Within DFT (r2SCAN), NbNiAs₂ (space group Pnma, no. 62) is found to have a mean interband ε2 from 800 to 2500 nm of 37.

MgTaPd₄ (space group C2/m, no. 12) was studied in DFT (r2SCAN), where its mean interband ε2 from 800 to 2500 nm equals 40.

Within DFT (r2SCAN), BaIrZn₃ (space group Imma, no. 74) is found to have a mean interband ε2 from 800 to 2500 nm of 15.

Ca₃MgZn₈ (space group R3m, no. 160) was studied in DFT (r2SCAN), where its mean interband ε2 from 800 to 2500 nm equals 49.